low-cristobalite SiO$_2$(101) (single-silanol coverage: 4.9 nm⁻²), band of the O-H stretch of weakly hydrogen-bonded OH bonded to Si (the lower in wavenumber of 2 such; 2 modes per cell) at the reacting site after the step Zn-O-H* + HfCl4 → Zn-O-HfCl3* + HCl (earlier: ZnMe2 binds at O-H and loses Me as CH4, then H2O replaces the grafted group's Me with OH, releasing CH4), cell area 1.6 nm²
functional: DFT (PBEsol)
remark: such values missed their lab check in r2SCAN+rVV10; the product may have lower forms
harmonic wavenumber (intensity-weighted mean): 3516 cm-1